DFT results

Calculations on BaCuPuTe3 [Cmcm] with HSE yield a calculated VBM–CBM gap of 0.98 eV.
With HSE, we obtain for CsNpNbO6 [Imma] a calculated VBM–CBM gap of 3.24 eV.
With r²SCAN, we obtain for Mg5Rh4Ir [P4/mmm] a calculated VBM–CBM gap of 0.00 eV.
Calculations on Ba4TiIr2O10 [Cmc21] with HSE yield a calculated VBM–CBM gap of 1.65 eV.
Calculations on Ba2F5 [Ibam] with r²SCAN yield a calculated VBM–CBM gap of 0.00 eV.
With HSE, we obtain for Ca4BiI5 [C2/m] a calculated VBM–CBM gap of 1.96 eV.
With HSE, we obtain for KSn2VCl8 [P-1] a calculated VBM–CBM gap of 2.42 eV.
With HSE, we obtain for TiTeSe [P2/m] a calculated VBM–CBM gap of 0.00 eV.
Calculations on Rb2MgMnCl6 [R-3m] with HSE yield a calculated VBM–CBM gap of 5.30 eV.
Calculations on Rb2Ag2MgBr6 [C2/m] with HSE yield a calculated VBM–CBM gap of 3.22 eV.
Calculations on K3Ge2Nb3O13 [P-62m] with HSE yield a calculated VBM–CBM gap of 3.96 eV.
Calculations on V2O3F [Amm2] with HSE yield a calculated VBM–CBM gap of 2.02 eV.
With r²SCAN, we obtain for Ti3MoPt [Cmcm] a calculated VBM–CBM gap of 0.00 eV.
With r²SCAN+U+rVV10, we obtain for KTiI3 [P1] a calculated VBM–CBM gap of 1.76 eV.
Calculations on RbLiAgBr3 [P21/m] with HSE yield a calculated VBM–CBM gap of 3.89 eV.
Calculations on ZnAl5 [Cm] with r²SCAN yield a calculated VBM–CBM gap of 0.00 eV.
Calculations on NaMgSb [P4/nmm] with GW (G₀W₀@r²SCAN) yield a calculated VBM–CBM gap of 2.08 eV.
Calculations on Ag2CuRhF6 [P21/c] with HSE yield a calculated VBM–CBM gap of 1.46 eV.
Calculations on AgSb2As [P4mm] with r²SCAN yield a calculated VBM–CBM gap of 0.00 eV.
With r²SCAN, we obtain for Sc3Ni4As4 [Immm] a calculated VBM–CBM gap of 0.00 eV.
Calculations on Na2Sc2Bi2O [I4/mmm] with HSE yield a calculated VBM–CBM gap of 0.00 eV.
With HSE, we obtain for Na2ScInBr6 [R3] a calculated VBM–CBM gap of 3.24 eV.
Calculations on Li3Mg5PbSb3 [R3m] with HSE yield a calculated VBM–CBM gap of 0.70 eV.
Calculations on PaCuSi [P63/mmc] with r²SCAN yield a calculated VBM–CBM gap of 0.00 eV.
Calculations on Li2NiO3 [C2/m] with HSE yield a calculated VBM–CBM gap of 2.88 eV.
With HSE, we obtain for zircon-type SmAsO4 (remark: 4f levels left out) a calculated VBM–CBM gap of 6.09 eV.
With HSE, we obtain for SrNiC [P4/nmm] a calculated VBM–CBM gap of 0.00 eV.
With HSE, we obtain for h-LiBH4 a calculated VBM–CBM gap of 8.13 eV.
With HSE, we obtain for K4CeY3Te8 [R-3m] a calculated VBM–CBM gap of 2.00 eV.
Calculations on K2BiO3 [C2/m] with HSE yield a calculated VBM–CBM gap of 0.00 eV.
With r²SCAN, we obtain for Ta6VW [Cmmm] a calculated VBM–CBM gap of 0.00 eV.
With r²SCAN+rVV10, we obtain for AgSeO3 [P-1] a calculated VBM–CBM gap of 0.53 eV.